DFT results

Crystal	Symmetry	System	Method	Result
cubic Laves phase LaAl2	Fd-3m	Sn substituting for Al, 1 in 32	DFT (r2SCAN)	lattice constant a 8.153 Å; mean distance from the doped site to its 6 nearest neighbours 2.967 Å; change in volume per atom 0.777 %
ScSeS	P-1	-	DFT (r2SCAN)	lattice constant a 3.893 Å; lattice constant b 5.169 Å; lattice constant c 6.981 Å
baddeleyite-type TiO2	P21/c	point defect Fe_Ti, 1/16 substitution	hybrid DFT (HSE06)	lattice constant a 4.814 Å; lattice constant b 4.832 Å; lattice constant c 5.070 Å; mean distance from the doped site to its 7 nearest neighbours 2.044 Å; change in volume per atom 0.875 %
Ta2Ti3C5	R-3m	-	DFT (r2SCAN)	lattice constant a 3.107 Å; lattice constant c 37.90 Å
orthorhombic K2BC3N3	Fdd2	point defect Ge_N (5-fold site), 1/12 substitution	hybrid DFT (HSE06)	lattice constant a 10.34 Å; lattice constant b 14.15 Å; lattice constant c 9.542 Å; mean distance from the doped site to its nearest neighbour 1.732 Å; change in volume per atom 5.931 %
hexagonal SrTa4O11	P6322	point defect Si_O (site 3 of 3), 1/22 substitution	hybrid DFT (HSE06)	lattice constant a 6.240 Å; lattice constant c 12.38 Å; mean distance from the doped site to its 2 nearest neighbours 2.176 Å; change in volume per atom 1.359 %
tetragonal ScFeC2	P4/nmm	-	DFT (r2SCAN)	lattice constant a 3.322 Å; lattice constant c 7.489 Å; density 5.015 g/cm³; mean distance to the nearest neighbour 1.771 Å; shortest distance between two atoms 1.386 Å
trigonal ZrPt3Se5Te3	P3m1	-	r²SCAN+rVV10	lattice constant a 3.858 Å; lattice constant c 22.31 Å
orthorhombic FeSc2Si2	Immm	-	DFT (r2SCAN)	lattice constant a 3.864 Å; lattice constant b 4.957 Å; lattice constant c 8.299 Å; density 4.220 g/cm³; mean distance to the nearest neighbour 2.498 Å; mean distance from Si to its 10 nearest neighbours 2.645 Å
monoclinic SnGe3Si6	Cm	-	DFT (r2SCAN)	lattice constant a 6.883 Å; lattice constant b 3.974 Å; lattice constant c 16.42 Å
monoclinic CsO3	P21/c	-	DFT (PBEsol)	lattice constant a 6.878 Å; lattice constant b 6.011 Å; lattice constant c 9.157 Å; density 3.757 g/cm³; mean distance to the nearest neighbour 1.779 Å; β of the conventional cell 122.4 °
LiNbO3-type ZnSnO3	R3c	Mo substituting for Sn, 1 in 8	DFT (r2SCAN)	lattice constant a 5.273 Å; lattice constant c 14.05 Å; mean distance from the doped site to its 6 nearest neighbours 2.048 Å; change in volume per atom -0.255 %